Task: estimate the DFT-PBEsol result for BiAsO4 (space group I41/a).
Answer: Hill-averaged shear modulus GH 46.70 GPa, isotropic Young's modulus in the Voigt–Reuss–Hill (VRH) scheme 126.1 GPa, elastic modulus C11 212.9 GPa, elastic modulus C12 136.1 GPa and elastic modulus C13 98.15 GPa